{"formula": "vapor-phase HCHO addition to MoO2F2 producing Mo(HCOO)(OH)F2", "xc": "transition-state theory with Eckart tunneling on PBE0-D3(BJ)//ωB97X-D3(BJ)", "remark": "not checked against measurements; needs a change of spin, so may be far slower; may be far slower at low pressure", "log10 of the rate constant in cm³ molecule⁻¹ s⁻¹ (100 °C, singlet path, high-pressure limit)": -37.5, "log10 of the rate constant in cm³ molecule⁻¹ s⁻¹ (200 °C, singlet path, high-pressure limit)": -33.2, "log10 of the rate constant in cm³ molecule⁻¹ s⁻¹ (300 °C, singlet path, high-pressure limit)": -30.2, "log10 of the rate constant in cm³ molecule⁻¹ s⁻¹ (400 °C, singlet path, high-pressure limit)": -28.0}
{"formula": "vapor-phase conversion of Ir(acac)(CO)2 into IrH(SiHCl2)(acac)(CO)2 by oxidative addition of SiH2Cl2", "case": "acac: acetylacetonate", "xc": "transition-state theory with Eckart tunneling on PBE0-D3(BJ)//ωB97X-D3(BJ)", "remark": "the same calculation in ωB97M-V missed its lab check on rates; may be far slower at low pressure", "log10 of the rate constant in cm³ molecule⁻¹ s⁻¹ (100 °C, high-pressure limit)": -21.2, "log10 of the rate constant in cm³ molecule⁻¹ s⁻¹ (200 °C, high-pressure limit)": -20.0, "log10 of the rate constant in cm³ molecule⁻¹ s⁻¹ (300 °C, high-pressure limit)": -19.1, "log10 of the rate constant in cm³ molecule⁻¹ s⁻¹ (400 °C, high-pressure limit)": -18.5}
{"formula": "gas-phase reaction between CoCl2 and atomic H yielding CoCl and HCl by abstraction", "xc": "transition-state theory with Eckart tunneling on ωB97M-V//ωB97X-D3(BJ)", "remark": "not checked against measurements; in ωB97M-V at 300 °C it's limited by collisions, so only an upper bound; overstated, as the saddle lies below the reactants", "log10 of the rate constant in cm³ molecule⁻¹ s⁻¹ (100 °C, high-pressure limit)": -8.7, "log10 of the rate constant in cm³ molecule⁻¹ s⁻¹ (200 °C, high-pressure limit)": -8.6, "log10 of the rate constant in cm³ molecule⁻¹ s⁻¹ (300 °C, high-pressure limit)": -8.6, "log10 of the rate constant in cm³ molecule⁻¹ s⁻¹ (400 °C, high-pressure limit)": -8.5}
{"formula": "gas-phase ligand exchange SiH2Cl2 + Al(N(CH3)2)3 → SiHCl2N(CH3)2 + AlH(N(CH3)2)2", "xc": "transition-state theory with Eckart tunneling on ωB97M-V//ωB97X-D3(BJ)", "remark": "not checked against measurements; a lower saddle may exist; overstated, as the saddle lies below the reactants", "log10 of the rate constant in cm³ molecule⁻¹ s⁻¹ (100 °C, high-pressure limit)": -15.6, "log10 of the rate constant in cm³ molecule⁻¹ s⁻¹ (200 °C, high-pressure limit)": -15.7, "log10 of the rate constant in cm³ molecule⁻¹ s⁻¹ (300 °C, high-pressure limit)": -15.7, "log10 of the rate constant in cm³ molecule⁻¹ s⁻¹ (400 °C, high-pressure limit)": -15.7}
{"formula": "gas-phase ligand-exchange reaction Ti(CH3)Cl3 + BH3 → TiHCl3 + BH2CH3", "xc": "transition-state theory with Eckart tunneling on ωB97M-V//ωB97X-D3(BJ)", "remark": "not checked against measurements; part of the path wasn't followed, so the barrier may be higher; overstated, as the saddle lies below the reactants; the pair may be trapped as a complex", "log10 of the rate constant in cm³ molecule⁻¹ s⁻¹ (100 °C, high-pressure limit)": -13.8, "log10 of the rate constant in cm³ molecule⁻¹ s⁻¹ (200 °C, high-pressure limit)": -13.5, "log10 of the rate constant in cm³ molecule⁻¹ s⁻¹ (300 °C, high-pressure limit)": -13.3, "log10 of the rate constant in cm³ molecule⁻¹ s⁻¹ (400 °C, high-pressure limit)": -13.1}
{"formula": "gas-phase reaction Hf(CH3O)3Cp + HOSiH2OSiH2OH → Hf(OSiH2OSiH2OH)(CH3O)2Cp + CH3OH", "case": "second reactant: a molecular model of a pair of neighbouring silanols; surface modeled: silica", "xc": "transition-state theory with Eckart tunneling on PW6B95-D3(BJ)//ωB97X-D3(BJ)", "remark": "not checked against measurements; a proton relay through the neighboring OH wasn't searched, and can be far lower; overstated, as the saddle lies below the reactants", "log10 of the rate constant in cm³ molecule⁻¹ s⁻¹ (100 °C, high-pressure limit)": -11.8, "log10 of the rate constant in cm³ molecule⁻¹ s⁻¹ (200 °C, high-pressure limit)": -13.1, "log10 of the rate constant in cm³ molecule⁻¹ s⁻¹ (300 °C, high-pressure limit)": -14.0, "log10 of the rate constant in cm³ molecule⁻¹ s⁻¹ (400 °C, high-pressure limit)": -14.5}
{"formula": "gas-phase proton-transfer reaction NbF5 + H2O2 → Nb(OOH)F4 + HF", "xc": "transition-state theory with Eckart tunneling on PW6B95-D3(BJ)//ωB97X-D3(BJ)", "remark": "the same calculation in ωB97M-V missed its lab check on rates", "log10 of the rate constant in cm³ molecule⁻¹ s⁻¹ (100 °C, high-pressure limit)": -17.7, "log10 of the rate constant in cm³ molecule⁻¹ s⁻¹ (200 °C, high-pressure limit)": -16.9, "log10 of the rate constant in cm³ molecule⁻¹ s⁻¹ (300 °C, high-pressure limit)": -16.3, "log10 of the rate constant in cm³ molecule⁻¹ s⁻¹ (400 °C, high-pressure limit)": -15.9}
{"formula": "the gas-phase silylation Nb((CH3)3CN)(N(CH3)2)3 + SiH4 → Nb((CH3)3CN)(N(CH3)2)2(SiH3) + HN(CH3)2", "xc": "transition-state theory with Eckart tunneling on PW6B95-D3(BJ)//ωB97X-D3(BJ)", "remark": "not checked against measurements", "log10 of the rate constant in cm³ molecule⁻¹ s⁻¹ (100 °C, high-pressure limit)": -28.8, "log10 of the rate constant in cm³ molecule⁻¹ s⁻¹ (200 °C, high-pressure limit)": -25.3, "log10 of the rate constant in cm³ molecule⁻¹ s⁻¹ (300 °C, high-pressure limit)": -22.9, "log10 of the rate constant in cm³ molecule⁻¹ s⁻¹ (400 °C, high-pressure limit)": -21.3}
{"formula": "the gas-phase ligand exchange MoOCl3 + Si2H6 → MoH(O)Cl2 + SiH3SiH2Cl", "xc": "transition-state theory with Eckart tunneling on r2SCAN-D4//ωB97X-D3(BJ)", "remark": "not checked against measurements", "log10 of the rate constant in cm³ molecule⁻¹ s⁻¹ (100 °C, high-pressure limit)": -22.9, "log10 of the rate constant in cm³ molecule⁻¹ s⁻¹ (200 °C, high-pressure limit)": -21.2, "log10 of the rate constant in cm³ molecule⁻¹ s⁻¹ (300 °C, high-pressure limit)": -20.1, "log10 of the rate constant in cm³ molecule⁻¹ s⁻¹ (400 °C, high-pressure limit)": -19.3}
{"formula": "gas-phase ligand-exchange reaction WBr5 + Si2H6 → WHBr4 + SiH3SiH2Br", "xc": "transition-state theory with Eckart tunneling on r2SCAN-D4//ωB97X-D3(BJ)", "remark": "not checked against measurements; strong spin-orbit coupling is left out", "log10 of the rate constant in cm³ molecule⁻¹ s⁻¹ (100 °C, high-pressure limit)": -22.8, "log10 of the rate constant in cm³ molecule⁻¹ s⁻¹ (200 °C, high-pressure limit)": -21.2, "log10 of the rate constant in cm³ molecule⁻¹ s⁻¹ (300 °C, high-pressure limit)": -20.1, "log10 of the rate constant in cm³ molecule⁻¹ s⁻¹ (400 °C, high-pressure limit)": -19.4}
{"formula": "gas-phase reaction HCl + Si(OH)(OSiH3)3 → H2O + SiCl(OSiH3)3", "case": "second reactant: a molecular model of a lone silanol; surface modeled: silica", "xc": "transition-state theory with Eckart tunneling on ωB97M-V//ωB97X-D3(BJ)", "remark": "not checked against measurements", "log10 of the rate constant in cm³ molecule⁻¹ s⁻¹ (100 °C, high-pressure limit)": -26.7, "log10 of the rate constant in cm³ molecule⁻¹ s⁻¹ (200 °C, high-pressure limit)": -24.1, "log10 of the rate constant in cm³ molecule⁻¹ s⁻¹ (300 °C, high-pressure limit)": -22.4, "log10 of the rate constant in cm³ molecule⁻¹ s⁻¹ (400 °C, high-pressure limit)": -21.2}
{"formula": "gas-phase abstraction SiH(N(CH3)2)3 + OH → Si(N(CH3)2)3 + H2O", "xc": "transition-state theory with Eckart tunneling on PW6B95-D3(BJ)//ωB97X-D3(BJ)", "remark": "overstated, as the saddle lies below the reactants", "log10 of the rate constant in cm³ molecule⁻¹ s⁻¹ (100 °C, high-pressure limit)": -10.2, "log10 of the rate constant in cm³ molecule⁻¹ s⁻¹ (200 °C, high-pressure limit)": -10.7, "log10 of the rate constant in cm³ molecule⁻¹ s⁻¹ (300 °C, high-pressure limit)": -11.0, "log10 of the rate constant in cm³ molecule⁻¹ s⁻¹ (400 °C, high-pressure limit)": -11.2}